First-principles data

Task: estimate the r2SCAN meta-GGA result for Al at the coincidence interface of Cu(111) with β-Si3N4(0001) (one solute atom per 0.50 nm², matched at 9:1 surface cells, rotated by 0°, Si3N4 strained by -0.3% and -0.3%) (remark: not checked against measurements; an idealized interface, with no sites tried inside the Si3N4).
Answer: energy change on moving the solute from a substitutional site in bulk Cu to the most stable segregation site -0.27 eV

Q: What does r2SCAN meta-GGA give for Al at the Cu(111)/Ta-terminated rock-salt TaN(111) coincidence interface (solute replacing the most open Cu atom, one per 0.72 nm², 13:9 surface-cell coincidence, 13.9° rotation, strain on TaN -2.3% and -2.3%) (remark: not checked against measurements; an idealized interface, with no sites tried inside the TaN; the partner has distorted)?
A: The E_seg vs. substitutional solute in bulk Cu (E_seg < 0: segregation favored) is -0.19 eV.

Task: estimate the r2SCAN meta-GGA result for silver at the coincidence-lattice interface between Cu(111) and the C-terminated (-1-1-1) face of cubic 3C-SiC (solute occupying the most compressed Cu site, one per 0.72 nm², surface cells matched 13:9, rotated by 13.9°, SiC strained -1.4% and -1.4%) (remark: not checked against measurements; an idealized interface, with no sites tried inside the SiC).
Answer: E_seg vs. substitutional solute in bulk Cu (E_seg < 0: segregation favored) 0.15 eV

Q: What does r2SCAN meta-GGA give for S at the Cu(111)/N-terminated wurtzite AlN(000-1) coincidence interface (solute occupying an Cu site 1.5 Å from the interface plane, one per 0.72 nm², surface cells matched 13:9, rotated by 13.9°, AlN strained -2.2% and -2.2%) (remark: not checked against measurements; an idealized interface, with no sites tried inside the AlN)?
A: The E_seg vs. substitutional solute in bulk Cu (E_seg < 0: segregation favored) is -0.89 eV.

Q: What does r2SCAN meta-GGA give for In at the Σ5 (210)[001] symmetric tilt grain boundary in fcc Cu (substituting on the most compressed Cu site, one solute atom per 0.86 nm²) (remark: this method missed its lab check)?
A: The E_seg vs. substitutional solute in bulk Cu (E_seg < 0: segregation favored) is 0.02 eV.

Task: estimate the DFT (PBEsol) result for Mg impurity at the coincidence-matched Cu(111)/Ta(110) (bcc) heterointerface (one impurity atom per 0.78 nm², near-coincidence match of 14:10 surface cells, in-plane rotation 10.2°, misfit accommodated by straining the tantalum 3.1% and -2.7%) (remark: not checked against measurements; an idealized interface, with no sites tried inside the Ta).
Answer: energy change on moving the solute from a substitutional site in bulk Cu to the most stable segregation site -0.18 eV

Q: What does r2SCAN meta-GGA give for Si at the coincidence interface of Cu(111) with O-terminated α-quartz SiO2(0001) (most stable interstitial site, one solute atom per 0.66 nm², matched at 4:1 surface cells, rotated by 0°, SiO2 strained by 2.8% and 2.8%) (remark: not checked against measurements; an idealized interface, with no sites tried inside the SiO2)?
A: The E_seg vs. substitutional solute in bulk Cu (E_seg < 0: segregation favored) is -0.54 eV.

Q: What does DFT (PBEsol) give for cobalt at the coincidence-lattice interface between the (001) faces of Cu and TiN (area per solute 0.83 nm², supercell with 13:9 surface cells, rotation angle 33.7°, in-plane strains in TiN of 1.5% and 1.5%) (remark: not checked against measurements; an idealized interface, with no sites tried inside the TiN)?
A: The energy change on moving the solute from a substitutional site in bulk Cu to the most stable segregation site is -0.59 eV.